Within r²SCAN, Al4CuRh3 (Pmmm) is found to have a volume of 13.2 Å³ per atom.
Within r2SCAN+rVV10, C7H2AgI3O2 (P21/c) is found to have an electron mass (along c) of 0.51 m_e, an electron mass (normal to the bc plane) of 1.3 m_e and an electron mass (along b) of 1.3 m_e.
GaIr3 (I4/mmm) was studied in r²SCAN, where its states at Fermi level with spin-orbit coupling equals 0.54 per eV per atom.
BiRh2La2 (P4/mbm) was studied in r²SCAN, where its bulk modulus equals 88 GPa.